am-InGaZnO4, Zn atom (bonded to 4 O; to 5 O without the defect; 2.16 Å from the defect) at an O vacancy holding one H (charge +1; as H on metal; the missing O was bonded to 1 Ga and 2 Zn; nearest metals Ga at 1.7 Å, Zn at 2.2 Å, Zn at 2.3 Å, Ga at 3.2 Å and Ga at 3.4 Å); HSE06 on r2SCAN geometries (remark: such values missed their lab check; a learned potential made the glass); C_Q(⁶⁷Zn): 14.3 MHz